## PbSn4STe4 (space group I4/mmm)
PET-OMAD-S (machine-learned potential) results
elastic constant C44: 9.64 GPa
Poisson's ratio (Hill average): 0.283

## BiTeO4 (space group P1), Pb substituting for Bi (site 3 of 3), 1 in 8
DFT (LDA) results
remark: doubtful
net spin moment of the cell: 0.320 μB
largest spin moment on one atom: 0.083 μB